La3SnGe in Fmmm; r2SCAN; mean atomic volume 30.2 Å³ per atom
scandium magnesium nitride (Sc₃MgN) in #6; r2SCAN; spontaneous magnetization 0.047 T; spin polarisation at the Fermi level 8 %
Ba₂Rh₃AuSn₄ intermetallic in #115; r2SCAN; Drude plasma energy ħΩ_p 3.80 eV; Fermi velocity v_F (rms) 4.59 ×10⁵ m/s; product of resistivity and mean free path 16.5 ×10⁻¹⁶ Ω m²; min. plasma freq. 2.13 eV; largest intraband plasma frequency 4.41 eV; product of bulk resistivity and mean free path (ρ_0λ) along the optimal axis 12.4 ×10⁻¹⁶ Ω m²
LaPdGa₃ intermetallic in #63; r2SCAN; nearest-neighbour Pd–Ga distance 2.51 Å; nearest-neighbour La–Ga distance 3.17 Å
CoNi₂Zn₈ intermetallic in #71; r2SCAN; DOS at the Fermi level 0.25 per eV per atom
Zr₆InBi₂ intermetallic in #189; r2SCAN; ratio of absorption cross-section to particle volume for a small sphere suspended in water at wavelengths of 400 to 700 nm 15 μm²/μm³; ratio of absorption cross-section to particle volume for a small sphere suspended in water at wavelengths of 700 to 1350 nm 4.0 μm²/μm³
manganese titanium oxide (MnTiO₄) in #66; r²SCAN+U; magnetization M 0.00 μB per atom
potassium rhodium fluoride (K₂RhF₈) in #12; r2SCAN; formation energy -2.03 eV atom⁻¹